First-principles data

DFT-PBE gives Cu2PtNi [P3m1] (remark: doubtful) an ωp ∥ c of 4.697 eV.

CHGNet 0.3.0 (machine-learned potential) predicts that MoAlGe [P3₂12, no. 153] ((0001) plane strained biaxially by +2.4%, remaining dimensions unchanged) has an E(ε) − E(0) of 13.22 meV atom⁻¹ and a mean in-plane stress σ∥ (positive = tensile) of 5.409 GPa.